{"compound": "lanthanum monogermanide", "space_group": "Pnma", "method": "DFT-PBEsol", "mean linear thermal expansion at 300 K in the full quasi-harmonic approximation by PBEsol [10⁻⁶/K]": 11.6, "share of the positive part of the expansion at 300 K that modes with a negative Grüneisen parameter cancel, by PBEsol [%]": 0.00}